Compound; Case; Functional; Remark; Result
a-Al2O3 (7.2 OH/nm²); CF3C2H4SH adsorbed, lateral cell area: 1.11 nm²; transition-state theory on HSE06-D3(BJ)//r2SCAN+rVV10; "not checked against measurements; one patch of a glass that a learned potential made; the slab has a lower form"; "Arrhenius activation energy E_a,des for desorption of the intact molecule, T = 250 °C 0.86 eV; log10(k_des/s⁻¹) for molecular desorption at 150 °C 7.7; log10(k_des/s⁻¹) for molecular desorption at 250 °C 9.7; log10(k_des/s⁻¹) for molecular desorption at 350 °C 11.0; log10(k_des/s⁻¹) for molecular desorption at 450 °C 12.0"
amorphous SiO2 with 4.1 OH per nm²; "(benzene)(1,3-cyclohexadiene)ruthenium adsorbed on a full inhibitor layer of acetic acid (bound by AcOH + OH* → C2H3O2* + H2O; 3.4 per nm²), less one molecule per cell,, 1.45 nm² cell"; transition-state theory on optB88-vdW//r2SCAN+rVV10; "not checked against measurements; one patch of a glass that a learned potential made; the slab has a lower form; with estimated vibrations"; "Arrhenius activation energy E_a,des for desorption of the intact molecule, T = 250 °C 0.82 eV; log10(k_des/s⁻¹) for molecular desorption at 150 °C 8.2; log10(k_des/s⁻¹) for molecular desorption at 250 °C 10.0; log10(k_des/s⁻¹) for molecular desorption at 350 °C 11.3"
amorphous Si3N4 with 4.3 NH2 and 4.3 NH per 100 Å² of surface; butanethiol adsorbed, lateral cell area: 1.16 nm²; transition-state theory on HSE06-D3(BJ)//r2SCAN+rVV10; "not checked against measurements; one patch of a glass that a learned potential made; the slab has a lower form"; "Arrhenius activation energy E_a,des for desorption of the intact molecule, T = 250 °C 0.78 eV; log10(k_des/s⁻¹) for molecular desorption at 150 °C 8.0; log10(k_des/s⁻¹) for molecular desorption at 250 °C 9.8; log10(k_des/s⁻¹) for molecular desorption at 350 °C 11.0; log10(k_des/s⁻¹) for molecular desorption at 450 °C 11.9"
clean W(110); "MoCl5 adsorbed on a full inhibitor layer of trimethoxy(propyl)silane (bound by Si(nPr)(OMe)3 → SiC5H13O2* + CH2O* + ½ H2; 2.0 per nm²), lateral cell area: 1.48 nm²"; transition-state theory on optB88-vdW//r2SCAN+rVV10; "not checked against measurements; the reference layer relaxed to a lower form; with estimated vibrations"; "Arrhenius activation energy E_a,des for desorption of the intact molecule, T = 400 °C 2.41 eV; log10(k_des/s⁻¹) for molecular desorption at 250 °C -4.6; log10(k_des/s⁻¹) for molecular desorption at 400 °C 0.6; log10(k_des/s⁻¹) for molecular desorption at 550 °C 3.9"
amorphous HfO2 with 6.7 OH per nm²; "(cyclopentadienyl)trimethoxohafnium adsorbed on a full inhibitor layer of bis(dimethylamino)dimethylsilane (bound by SiMe2(NMe2)2 + H* → SiC4H12N* + C2H7N; 1.7 per nm²), 1.19 nm² cell"; transition-state theory on HSE06-D3(BJ)//r2SCAN+rVV10; "not checked against measurements; one patch of a glass that a learned potential made; with estimated vibrations"; "Arrhenius activation energy E_a,des for desorption of the intact molecule, T = 250 °C 0.84 eV; log10(k_des/s⁻¹) for molecular desorption at 150 °C 8.4; log10(k_des/s⁻¹) for molecular desorption at 250 °C 10.3; log10(k_des/s⁻¹) for molecular desorption at 350 °C 11.6"
Ru(0001) + (2×2)-O_hcp at θ = 1/4; aniline adsorbed, lateral cell area: 1.01 nm²; transition-state theory on r2SCAN+rVV10; not checked against measurements; "Arrhenius activation energy E_a,des for desorption of the intact molecule, T = 250 °C 1.65 eV; log10(A_des / s⁻¹) for molecular desorption at 250 °C 17.9; log10(k_des/s⁻¹) for molecular desorption at 150 °C -1.8; log10(k_des/s⁻¹) for molecular desorption at 250 °C 2.0; log10(k_des/s⁻¹) for molecular desorption at 350 °C 4.5; log10(k_des/s⁻¹) for molecular desorption at 450 °C 6.3"